First-principles data

Crystal, Case, Functional, Remark, Transition level below conduction band (0/-2) [eV]
O interstitial in amorphous In-Zn-O (In:Zn = 1:3), "at a site where it rests at charge 0 as a peroxide ion, with O bonded to Zn at 2.12 Å, In at 2.16 Å, and O bonded to Zn at 1.99 Å, Zn at 2.04 Å, Zn at 2.13 Å", HSE06 (relaxed in HSE06), "a learned potential made the glass; not checked against measurements, and a related check on crystals missed; the RPA puts such levels lower in energy; one site in one model", 0.67